Computed values

According to PBEsol + Landauer transport, fcc Cu asymmetric Σ75 grain boundary (3 -4 0)/(2 -11 10) (52.2°) with interstitial O (site 87 of 96, sorted from most to least stable with an ML potential, 1.04 solute atoms nm⁻²) (remark: the same calculation in r2SCAN missed its lab check on pure metals' clean boundaries) has a solute contribution to the specific grain boundary resistance of 0.111 fΩ m², an area-specific resistance of 0.306 fΩ m², a mean reflection coefficient for electrons of 26.4 % and a Landauer G/A of 0.8606 ×10¹⁵ S/m².

At the PBEsol + Landauer transport level, Al substituting for Ru at the Σ3 (112)[1-10] symmetric tilt grain boundary in CsCl-type RuAl (4.59 solute atoms per nm²) (remark: the same calculation in r2SCAN missed its lab check on pure metals' clean boundaries; the solute changed the boundary's structure; may not be converged) shows a solute contribution to the specific grain boundary resistance of 1.3 fΩ m², an area-specific resistance of 1.92 fΩ m², a mean reflection coefficient for electrons of 72.4 % and a Landauer G/A of 0.3773 ×10¹⁵ S/m².

According to PBEsol + Landauer transport, Ni at the Σ5 (310)[001] symmetric tilt boundary in body-centred cubic Mo (substitutional solute on the Mo site, 1.27 atoms nm⁻²) (remark: the same calculation in r2SCAN missed its lab check on pure metals' clean boundaries) has a solute contribution to the specific grain boundary resistance of 0.095 fΩ m², an area-specific resistance of 0.732 fΩ m², a mean reflection coefficient for electrons of 48.1 % and a Landauer G/A of 0.6570 ×10¹⁵ S/m².

At the r2SCAN + Landauer transport level, Co segregated to the Σ11 (113)[1-10] symmetric tilt GB in face-centred cubic Rh (substitutional solute on the Rh site, 2.78 atoms nm⁻²) (remark: this method missed its lab check on pure metals' clean boundaries; what a magnetic solute adds depends strongly on the functional; may not be converged) shows a solute contribution to the specific grain boundary resistance of 0.076 fΩ m², an area-specific resistance of 0.270 fΩ m², a mean reflection coefficient for electrons of 39.0 % and a Landauer G/A of 1.441 ×10¹⁵ S/m².

At the r2SCAN + Landauer transport level, Sc-decorated Σ7 (21-30)[0001] STGB of HCP Ru (substitutional solute on the Ru site, 1.64 atoms nm⁻²) (remark: this method missed its lab check on pure metals' clean boundaries; may not be converged) shows a solute contribution to the specific grain boundary resistance of 0.143 fΩ m², an area-specific resistance of 0.719 fΩ m², a mean reflection coefficient for electrons of 51.3 % and a Landauer G/A of 0.7140 ×10¹⁵ S/m².

According to PBEsol + Landauer transport, the CsCl-type NiAl Σ75 (3 -4 0)/(2 -11 10) asymmetric grain boundary (52.2°) decorated with C interstitials (site 35 of 108, sorted from most to least stable with an ML potential, 0.81 solute atoms nm⁻²) (remark: the same calculation in r2SCAN missed its lab check on pure metals' clean boundaries; may depend on the cell's size; may not be converged) has a solute contribution to the specific grain boundary resistance of 0.091 fΩ m², an area-specific resistance of 0.780 fΩ m², a mean electron reflectance with the (3 -4 0) grain as the incident side of 44.4 %, a mean electron reflectance with the (2 -11 10) grain as the incident side of 44.8 % and a Landauer G/A of 0.5725 ×10¹⁵ S/m².

According to LAK + Landauer transport, W at the Σ5 (210)[001] symmetric tilt grain boundary in fcc Ir (substitutional solute on the Ir site, 3.03 atoms nm⁻²) (remark: the same calculation in r2SCAN missed its lab check on pure metals' clean boundaries; may not be converged) has a solute contribution to the specific grain boundary resistance of 0.215 fΩ m², an area-specific resistance of 0.700 fΩ m², a mean reflection coefficient for electrons of 58.5 % and a Landauer G/A of 0.8363 ×10¹⁵ S/m².